Crystal  Space group  System  Theory  Remark  Result
polar o-phase (Pca21) Hf0.5Zr0.5O2 (011) film with 8 layers of metal ions and vacuum on both sides  -  P_s along c, interleaved Hf and Zr atomic layers, double-sided NH3 adsorption, 1 per side per 37 Å² cell  r2SCAN+rVV10  not checked against measurements; it may have no barrier to the lower form; only metastable  mean bond length in cation layer 7 (counted from the polarization's positive face) 2.128 Å; mean bond length in cation layer 8 (counted from the polarization's positive face) 2.107 Å
α-quartz SiO2  P3221  interstitial N, charge 0, spin 1/2, about C1 symmetry, nucleus: O with 1 N at 1.31 Å, part of the defect and with the most spin  r2SCAN on HSE06 geometries  -  quadrupole coupling eQVzz/h of ¹⁷O 15.1 MHz; net spin on the atom (in its Voronoi cell) 0.559 electrons
amorphous Al2O3 with 7.2×10¹⁴ OH/cm²  -  reaction O-H* + butanal → O-(butanal·H)*, surface cell area 1.11 nm²  HSE06-D3(BJ)//r2SCAN+rVV10  r2SCAN+rVV10 missed its lab check on barriers; includes a surface proton's move; one patch of a glass that a learned potential made; other bonds change too; the slab has a lower form  activation barrier (from the adsorbed state) 1.03 eV
AlSb (aluminum antimonide)  -  Si_Al, charge state +1, free-carrier scattering neglected  PBEsol (partly with r2SCAN force constants) + T-matrix and Boltzmann transport  the same calculation in r2SCAN missed its lab check on dopants that give free carriers; the defect's scattering is probably a little low  lattice thermal conductivity at 300 K (1e17 defects/cm³) 40.8 W/(m K); lattice thermal conductivity at 300 K (1e18 defects/cm³) 40.7 W/(m K); lattice thermal conductivity at 300 K (1e19 defects/cm³) 39.9 W/(m K); lattice thermal conductivity at 300 K (1e20 defects/cm³) 34.6 W/(m K); lattice thermal conductivity at 300 K (1e21 defects/cm³) 21.4 W/(m K)